Simulation summary

DD-r2SCAN run on beta-Si3N4 (P6_3/m), Y-for-Si substitution, ground-state structure at each charge state q (remark: not checked against measurements) finished: relaxation volume in charge state +1 with the Fermi level at the valence band maximum = 8.1 Å3, relaxation volume ΔV_rel of the +1 charge state, Fermi energy at the conduction band edge = 10.4 Å3
binary-encounter-Bethe (BEB) theory on Hartree-Fock orbitals with an ωB97M-V threshold run on gaseous As(tBu), name: (tert-butyl)arsenic (remark: not checked against measurements) finished: total electron impact ionisation cross-section at 10 eV = 0.572 Å², total electron impact ionisation cross-section at 12 eV = 1.46 Å², total electron impact ionisation cross-section at 15 eV = 2.93 Å², total electron impact ionisation cross-section at 20 eV = 6.24 Å², total electron impact ionisation cross-section at 30 eV = 10.9 Å², total electron impact ionisation cross-section at 50 eV = 14.4 Å²
r2SCAN + T-matrix and Boltzmann transport run on Ge-I, Re substitutional, charge state -1, free-carrier scattering neglected, defect concentration 1 × 10²⁰ cm⁻³, T = 300 K, RTA (remark: this method missed its lab check on dopants that give free carriers) finished: phonon frequency f_50 at 50% of the accumulated κph = 1.1 THz, phonon mean free path at 50% cumulative thermal conductivity = 550 nm
r2SCAN+rVV10 run on NiO(100) at zero adsorbate coverage, top Ni atom (originally bonded to 5 O) carrying 1 acnac (the surface has 1 H on its O atoms; acnac = 4-iminopent-2-en-2-olate), 1.38 nm² surface cell finished: Bader partial charge on the nickel atom = 1.26 e, overall QTAIM (Bader) charge of the ligands = -0.68 e, Ni atom outward displacement = 0.17 angstrom, minimum Ni-surface bond length = 2.06 angstrom, CN of Ni to the surface (remaining bonds, excluding ligands) = 4
scalar-relativistic r2SCAN run on pair of neutral Ar and Hg atoms in vacuum, Φ = V/VC, with VC the bare-nucleus Coulomb repulsion, lowest electronic state found (remark: not checked against measurements) finished: screening function χ at an internuclear separation of 0.3 Å = 0.121, screening function χ at an internuclear separation of 0.35 Å = 0.0949, screening function χ at an internuclear separation of 0.4 Å = 0.0753, screening function χ at an internuclear separation of 0.45 Å = 0.0601, screening function χ at an internuclear separation of 0.5 Å = 0.0486, screening function χ at an internuclear separation of 0.6 Å = 0.0331
r2SCAN ΔSCF on r2SCAN+rVV10 geometries run on bare cubic TaN(100), distorted, C atom (bonded to H and 2 C, and to Ta of the surface; C-C 1.44 to 1.52 Å, C-surface Ta 2.37 Å; one of 4 alike) of intact adsorbed aniline, coverage 0.65 per nm² (remark: its lab check passed, but had no case like this; the thin slab distorts; the surface is metastable, as it has a lower form; the slab is probably too thin, so it may be 0.4 eV off) finished: EB(C 1s) (EF = 0, calibrated to one experimental line) = 284.40 eV
PBEsol (partly with r2SCAN force constants) + T-matrix and Boltzmann transport run on 3C-SiC, Be-for-C substitution, neutral defect with 2 unpaired electrons, concentration 1 × 10²⁰ cm⁻³ (remark: the same calculation in r2SCAN missed its lab check; leaves out scattering by the defect's spin or reorientation; from a small supercell, whose images affect the defect strongly) finished: mode-averaged phonon-defect scattering rate at 2 THz with only the interatomic force constants (IFCs) perturbed = 3.8 ns⁻¹, mode-averaged phonon-defect scattering rate at 3 THz with only the interatomic force constants (IFCs) perturbed = 68 ns⁻¹, mode-averaged phonon-defect scattering rate at 4 THz with only the interatomic force constants (IFCs) perturbed = 290 ns⁻¹, mode-averaged phonon-defect scattering rate at 6 THz with only the interatomic force constants (IFCs) perturbed = 210 ns⁻¹, mode-averaged phonon-defect scattering rate at 8 THz with only the interatomic force constants (IFCs) perturbed = 190 ns⁻¹, mode-averaged phonon-defect scattering rate at 12 THz with only the interatomic force constants (IFCs) perturbed = 140 ns⁻¹
r2SCAN+rVV10 run on polar Pca2₁ phase of HfO2 with 6.25 cat.% Te, σ = 0, one Hf30Te2O64 SQS supercell, coherent polarization reversal with polar/spacer layer exchange finished: mean displacement of the anion sublattice relative to the cation sublattice = 0.553 angstrom, Z* of an anion averaged over its travel = -1.87 e
RPBE//rev-vdW-DF2 run on the reaction H2* → 2 H* on Rh(111) precovered with 3.0 CH2CHCH2 per nm², 1.01 nm² cell finished: reverse activation barrier from the separately adsorbed products = 0.78 eV, ETS relative to the gas-phase reactant = 0.15 eV, difference in gas-referenced transition-state energy between the covered and clean surfaces (covered − clean) = 0.34 eV
TASK on r2SCAN geometries run on heavily doped Ge (Fd-3m) with As substituting for 0.463% of the host atoms (2.0×10²⁰ cm⁻³), periodic dopants in charge state q = 0, undoped lattice parameters from r2SCAN, w/o SOC, CB edge taken as Ec(L) (remark: the same calculation in HSE06 missed its lab check; the sampled k-points may miss some valleys) finished: optical band gap widening (undoped host, same electron concentration, jellium background) = 0.296 eV, electron optical effective mass (undoped host, same electron concentration, jellium background) = 0.140 m₀, unscreened ħω_p (undoped host, same electron count, jellium background) = 1.41 eV
PBEsol ΔSCF on r2SCAN+rVV10 geometries run on (0001)-oriented α-Al2O3 with its surface hydroxylated to 15.3 bridging OH per nm², C atom (in C8H8O2Ru; bonded to H, 2 C and Ru; C-C 1.43 to 1.52 Å, C-Ru 2.25 Å; one of 2 alike) of the adsorbed product of the step Ru(chd)(CO)3 → Ru(chd)(CO)2* + CO (chd = 1,3-cyclohexadiene), surface coverage 0.73 nm⁻² (remark: its lab check passed, but had no case like this; the product may have lower forms) finished: C 1s binding energy (referenced to the vacuum level of the adsorbate-free surface, calibrated to one measured line) = 288.67 eV
transition-state theory on HSE06-D3(BJ)//r2SCAN+rVV10 run on amorphous SiO2 surface bearing 4.1 OH groups per nm², Hf(NO3)4 adsorbed, 1.45 nm² supercell (remark: not checked against measurements; one patch of a glass that a learned potential made; the slab has a lower form) finished: Arrhenius desorption activation energy of the intact molecule at 250 °C = 1.34 eV, log10 of the molecular desorption rate constant in s⁻¹ at 150 °C = 4.7, log10 of the molecular desorption rate constant in s⁻¹ at 250 °C = 7.8, log10 of the molecular desorption rate constant in s⁻¹ at 350 °C = 9.8, log10 of the molecular desorption rate constant in s⁻¹ at 450 °C = 11.3
CCSD(T) with measured sublimation enthalpies and rev-vdW-DF2's formation energy of the solid run on reaction 3 AlH3(N(CH3)3)(g) + Ni(CH2CHCH2)2(g) → NiAl3(s) + 3 N(CH3)3(g) + 2 CH3CHCH2(g) + 7/2 H2(g) finished: 298 K reaction enthalpy = -2.72 eV
HSE06 on r2SCAN geometries run on low-density amorphous InGaZnO4 (5.53 g/cm³), Ga atom (bonded to 4 O at 1.83 to 1.86 Å) (the higher in coupling of 2 such), quenched structure 4, no defects (remark: such values missed their lab check; a learned potential made the glass) finished: NQCC C_Q for Ga-71 = 18.7 MHz
detailed balance with unit sticking on rev-vdW-DF2 run on Al(dmap)I2 adsorbed on Al/Ni-terminated NiAl(110), dmap: 1-dimethylamino-2-propoxide (remark: this method missed its lab check on binding energies; a bond is so stretched that an adsorbate may be little more than its pieces; some starts fell apart, so it may be short-lived) finished: log10 of the desorption rate constant in s⁻¹ at 200 °C = 0.8, log10 of the desorption rate constant in s⁻¹ at 300 °C = 3.9, log10 of the desorption rate constant in s⁻¹ at 400 °C = 6.0
scalar-relativistic LDA run on pair of neutral Ne and Ba atoms in vacuum, lowest state found, head-on (180° c.m. scattering), c.m. energies (remark: not checked against measurements) finished: distance of closest approach at 1 eV = 2.133 angstrom, distance of closest approach at 3 eV = 1.880 angstrom, distance of closest approach at 10 eV = 1.577 angstrom, distance of closest approach at 30 eV = 1.276 angstrom, distance of closest approach at 100 eV = 0.977 angstrom, distance of closest approach at 300 eV = 0.748 angstrom
one-shot HSE06 on r2SCAN+rVV10 orbitals and geometries run on freestanding HfO2 membrane with (001) faces and 6 cation layers, derived from the polar oIII polymorph (Pca2_1), 2 HCl added per 26 Å² cell on each of the two surfaces, polar c axis, (+) and (−) faces those of the as-cut slab (remark: not checked against measurements; the film left that phase as it relaxed, and what it became depends on the search; rough, as the bare film leaves this phase) finished: mean HCl uptake energy per molecule, relative to the adsorbate-free film (negative if downhill) = -1.165 eV
HSE06 run on sinoite (Si2N2O), N vacancy, charge -2, spin 1/2, about C1 symmetry, nucleus: O with 2 Si at 1.61 to 1.68 Å, 3.44 Å from the atom with the most spin finished: isotropic hyperfine parameter a for ¹⁷O = -9.45 MHz, anisotropic part b of the ¹⁷O hyperfine interaction (A∥ = a_iso + 2b) = -2.77 MHz, eQV_zz/h at the ¹⁷O nucleus = -4.50 MHz, asymmetry parameter η = 0.39, Voronoi spin population of the atom = 0.018 electrons, integrated s spin density inside the atomic PAW sphere = 0.001 electrons
ωB97M-V with measured sublimation enthalpies run on the reaction Mo(C6H6)2(g) + 3 (CH3)2NNH2(g) → Mo(s) + 3 CH3NCH2(g) + 9/2 C2H4(g) + 3 HCN(g) (remark: this method missed its lab check) finished: 298 K reaction enthalpy = 3.13 eV
LAK on r2SCAN geometries run on amorphous In-Ga-Zn oxide (In:Ga:Zn = 5:1:6), O atom (neighbours Zn at 1.96 Å (which has 4 O), In at 2.11 Å (6 O), Zn at 2.13 Å (5 O), In at 2.14 Å (4 O); 3.0 Å from the defect) at an O vacancy (charge +1; the missing O was bonded to 3 In and 1 Zn; nearest metals Zn at 1.8 Å, In at 2.3 Å, In at 2.5 Å, In at 2.8 Å and In at 2.9 Å) (remark: not checked against measurements; a learned potential made the glass; it may ionize in a larger cell; this form is never the stable one in HSE06) finished: oxygen-17 isotropic hyperfine coupling (HFC) = -62.4 MHz, principal value of A(¹⁷O) with the smallest magnitude = -49.0 MHz, ¹⁷O HFC tensor principal value of intermediate magnitude = -49.1 MHz, ¹⁷O HFC tensor principal value of greatest magnitude = -89.2 MHz
B2GP-PLYP-D3(BJ)//ωB97X-D3(BJ) run on gas-phase dissociative ionization e⁻ + TaEt → Ta⁺ + C2H5 + 2 e⁻ (remark: not checked against measurements; an atom's spin-orbit lowering may be too small) finished: thermochemical threshold Eth(0 K) = 9.94 eV
binary-encounter-Bethe (BEB) theory on Hartree-Fock orbitals with an ωB97M-V threshold run on gaseous WCl5(OH2), name: aquapentachlorotungsten (remark: not checked against measurements; its ionization threshold is unsure; Hartree-Fock's electronic state may differ from DFT's) finished: total electron impact ionisation cross-section at 70 eV = 21.0 Å², total electron impact ionisation cross-section at 100 eV = 20.5 Å², total electron impact ionisation cross-section at 200 eV = 16.2 Å², total electron impact ionisation cross-section at 500 eV = 9.48 Å², total electron impact ionisation cross-section at 1000 eV = 5.73 Å²
rev-vdW-DF2//r2SCAN+rVV10 run on clean (0001) surface of cobalt, reaction Ru(tmm)(CO)3 → Ru(tmm)(CO)2* + CO* (Ru(tmm)(CO)3 = tricarbonyl(trimethylenemethane)ruthenium) at a full inhibitor layer of ethanol (bound by EtOH → C2H5O* + ½ H2; 5.4 per nm²), less one molecule per cell,, 1.47 nm² supercell (remark: not checked against measurements; the reference layer relaxed to a lower form) finished: final-state energy with products adsorbed, relative to reactants at infinite separation = -0.27 eV
r2SCAN+rVV10 run on Si(110) surface with all other sites capped by H, loss peak (mostly the symmetric Si-H stretch of SiH3 bonded to Ge) in the infrared difference spectrum (after less before, reacting groups only, field normal to the surface, 20 cm-1 line width) of the step SiH3* → SiH* + H2(g) (at two bonded surface atoms (Ge-SiH3 and Ge-H)), cell area 1.3 nm² (remark: the product may have lower forms) finished: harmonic frequency ω = 2195 1/cm
PBEsol run on anatase TiO2 supercell of 8 formula units with 1 Y and 1 Sb substituting for Ti, lowest-energy config. found, stress = 0, SG P1, ideal anatase axes, a ≤ b, single domain, const. strain, T = 0 K (remark: the same calculation in r2SCAN+rVV10 missed its lab check; functionals disagree on whether it's polar; seems to include a switch that may be irreversible; the cell is polar, so this may be a frozen ferroelectric's response) finished: ΔD/(ε0 ΔE) along b between E = ±1 MV/cm = 92.6, induced polarisation along the b axis at 1 MV/cm, in the stiffer sense = 4.20 μC cm⁻², ESD at 1 MV/cm along b (stiffer bias polarity) = 2.02 J/cm³, induced dipole moment per unit volume at 1 MV/cm along the dielectrically softer sense of b = 12.02 μC cm⁻², stored energy density ∫E dP from 0 to 1 MV/cm along b, on the softer side of the P–E curve = 2.20 J/cm³
rev-vdW-DF2//r2SCAN+rVV10 run on TMA/InAs(110) (clean surface), molecular adsorbate, areal density 0.64 nm⁻² (remark: the same calculation in r2SCAN+rVV10 missed its lab check) finished: adsorption energy relative to ½ Al2Me6 = -0.55 eV
B2GP-PLYP-D3(BJ)//ωB97X-D3(BJ) run on the gas-phase dissociative ionization e⁻ + RhF(CO)2 → Rh(CO)2⁺ + F + 2 e⁻ (remark: not checked against measurements; a ground state's spin is unsure) finished: thermochemical threshold Eth(0 K) = 12.32 eV
RPBE on r2SCAN+rVV10 geometries run on one In atom on free-standing monolayer 1H-MoS2 with two S vacancies, one in each face and as close as they can be (remark: the same calculation in r2SCAN+rVV10 missed its lab check) finished: −ΔE_ads at the most stable site, relative to the free atom = 1.75 eV, saddle-point energy for permeation relative to the free atom = 3.17 eV, energy of the lowest-energy site referenced to the adatom on the pristine sheet = -1.08 eV, energy of the penetration transition state referenced to the adatom on the pristine sheet = 3.84 eV
ωB97M-V//ωB97X-D3(BJ) run on reaction ScH2(g) + e⁻ → ScH⁺(g) + H⁻(g) + e⁻ (remark: not checked against measurements) finished: thermochemical threshold Eth(0 K) = 8.19 eV
HSE06 run on wurtzite GaN (P6_3mc), Ge-for-N substitution, net spin moment: 1 μB for charge +4, 2 μB for charge +3, metastable defect configuration for charge +4 (remark: it has rearranged away from the named sites; one charge is never the lowest (negative U); the same atoms are lower as another defect; the spin is unsure; a lower electronic state was found; such energies were too low in their lab check) finished: Eem for electron capture at q = +4 (vertical, if radiative) = 1.07 eV, E_abs for hole photoemission to the valence band from q = +4 (vertical) = 2.15 eV
DLPNO-CCSD(T)/CBS//B3LYP-D4 plus ωB97M-V/SMD solvation run on aqueous cleavage of the Si-P bond of SiH2(OH)-PH2 (a cluster model of phosphorus-doped silicon) by water, in pure water, 3 extra waters treated explicitly, direct reaction without adduct formation, not the most favorable pathway found (remark: this method missed its lab check; rough, as a constrained structure stands in for a saddle) finished: largest free energy barrier at 25 °C measured from the reactants or any preceding minimum = 119.9 kJ mol⁻¹
HSE06 on r2SCAN geometries run on non-crystalline In-Ga oxide of metal composition In:Ga = 2:1, O atom (bonded to 1 In and 2 Ga; 2.52 Å from the defect) at an O vacancy holding one H (charge -1; as H on metal; the missing O was bonded to 3 In and 1 Ga; nearest metals In at 1.7 Å, Ga at 2.2 Å, In at 2.2 Å, Ga at 2.5 Å and Ga at 3.5 Å) (remark: such values missed their lab check; a learned potential made the glass; metals trap two of the electrons, and in HSE06 such forms are almost never as stable as charge +1) finished: ¹⁷O NMR quadrupolar coupling parameter C_Q = 6.85 MHz